Calculated properties

Formula, Symmetry, Case, Theory, Result
MgMo₉Zn₇Al₁₈Ge, "P1, triclinic", (100) facet, the study of adsorption in HSE06 (starting from r2SCAN's structures), hybrid-DFT (HSE06) adsorption energy for *N -1.67 eV
Ni₁₂In₄N₃, "Im3̄m, cubic", (100) facet, the study of adsorption in HSE06 (starting from r2SCAN's structures), hybrid-DFT (HSE06) adsorption energy for *N -1.43 eV; hybrid-DFT (HSE06) adsorption energy for *O -1.10 eV; E_ads(N) − E_ads(O) (HSE06) -0.33 eV